the reaction SiH3N(CH3)2* → N(CH3)2* + SiH3* on Si/Ti-terminated C54-TiSi2(131) (axes a < b < c) | r2SCAN+rVV10//rev-vdW-DF2 (remark: the same calculation in rev-vdW-DF2 missed its lab check) | E$_{TS}$ − E$_{IS}$, with the adsorbed reactant as initial state: 0.13 eV | transition-state energy referenced to the vapour-phase reactant: -1.81 eV
bare amorphous InGaZnO4, reaction H2 → H* + H* (dissociative adsorption), 1.16 nm² cell | HSE06-D3(BJ)//r2SCAN+rVV10 (remark: one patch of a glass that a learned potential made) | calculated band gap of the thin slab before the reaction step (surface states included): 2.99 eV | slab HOMO energy vs. vacuum before reaction: -8.03 eV | vacuum-aligned lowest empty level of the slab before the surface reaction: -5.04 eV | calculated thin-slab E$_{g}$ at the TS including surface states: 3.06 eV
amorphous SiO2 with 4.1 OH per nm², reaction O-H* + RuCpEt(CO)2 → O-Ru(C5H5)(CO)2* + C2H6 (RuCpEt(CO)2 = dicarbonyl(cyclopentadienyl)(ethyl)ruthenium) at a full inhibitor layer of (dimethylamino)trimethylsilane (bound by SiMe3(NMe2) + H* → SiC3H9* + C2H7N; 2.8 per nm²), less one molecule per cell,, 1.45 nm² cell, gas at 10 Pa | transition-state theory on HSE06-D3(BJ)//r2SCAN+rVV10 (remark: not checked against measurements; a spectator ligand has slipped on or left its metal; one patch of a glass that a learned potential made; the slab has a lower form; with estimated vibrations) | lg(r$_{net}$ / s⁻¹) per site, competing pathways excluded, T = 150 °C: -25.7 | lg(r$_{net}$ / s⁻¹) per site, competing pathways excluded, T = 250 °C: -21.0 | lg(r$_{net}$ / s⁻¹) per site, competing pathways excluded, T = 350 °C: -17.8
clean (0001) facet of Ru, reaction Ru(tmm)(CO)3 → Ru(tmm)(CO)2* + CO* (Ru(tmm)(CO)3 = tricarbonyl(trimethylenemethane)ruthenium) at a full inhibitor layer of 1,2,4-triazole (bound by triazole → C2H3N3*; 3.8 per nm²), 10 Pa gas pressure, 1.57 nm² cell | transition-state theory on optB88-vdW//r2SCAN+rVV10 (remark: not checked against measurements; an unconfirmed saddle; the inhibitors move aside, over an unknown barrier; the product can fall back, so it assumes a further step that takes 1 s; with estimated vibrations) | lg(r$_{net}$ / s⁻¹) per site, competing pathways excluded, T = 150 °C: -3.9 | lg(r$_{net}$ / s⁻¹) per site, competing pathways excluded, T = 250 °C: -3.9 | lg(r$_{net}$ / s⁻¹) per site, competing pathways excluded, T = 350 °C: -5.4
Na–Mg pair (neutral atoms, isolated), lowest state found, referenced to the free atoms | scalar-relativistic ωB97M-V (remark: not checked against measurements) | V(r = 0.1 Å): 9934.0 eV | V(r = 0.125 Å): 6979.7 eV | V(r = 0.15 Å): 5165.3 eV | V(r = 0.2 Å): 3108.4 eV | V(r = 0.25 Å): 1988.4 eV | V(r = 0.3 Å): 1319.6 eV
H/Si$_{0.5}$Ge$_{0.5}$(100)-(2×1) at a coverage of one H on each dimer atom, etch step (*Ge)2(*GeH)SiH + F2(g) → (*Ge)(*GeH)SiHF + *GeF (F2 breaking the Si-Ge back bond), reacting Si: initial d(Si-H) = 1.49 Å, d(Si-Ge) = 2.38, 2.39, 2.45 Å, 2.39 Å bond broken, 1.22 nm² supercell | RPBE//r2SCAN+rVV10 (remark: not checked against measurements; one random arrangement of the alloy) | energy of reaction (infinitely separated reactants to product): -5.55 eV
gaseous MoO2Cl(OMe), name: chloro(methoxo)dioxomolybdenum | binary-encounter-Bethe (BEB) theory on Hartree-Fock orbitals with an ωB97M-V threshold (remark: not checked against measurements; Hartree-Fock's electronic state may differ from DFT's) | peak electron-impact total ionization cross section (TICS): 12.9 Å² | electron energy at which the ionization cross section peaks: 90 eV
clean Si(111)-2×2 with adatoms, reaction NH3(g) → NH2* + H* (dissociative adsorption; NH2 goes to the Si adatom and H to the Si rest atom) at an adatom and the nearest rest atom (bare Si and bare Si), 1.54 nm² cell | rev-vdW-DF2//r2SCAN+rVV10 (remark: r2SCAN+rVV10 missed its lab check on barriers; a spin crossing wasn't calculated) | energy of the transition state with respect to the infinitely separated reactants: -0.27 eV | backward energy barrier: 1.59 eV